With PET-OMAD-S (machine-learned potential), we obtain for Ti<sub>2</sub>RhPdGa<sub>2</sub> [No. 187] a heat of formation of -0.71 eV per atom.
With DFT (PBEsol), we obtain for NbRuAl<sub>2</sub> [No. 123] a heat of formation of -0.48 eV per atom.
With DFT (r2SCAN), we obtain for Ba<sub>2</sub>LaTaO<sub>6</sub> [No. 225] a heat of formation of -3.35 eV per atom.
With MACE-MPA-0 (machine-learned potential), we obtain for LaRh<sub>2</sub>Zn<sub>2</sub>B [No. 123] a heat of formation of -0.59 eV per atom.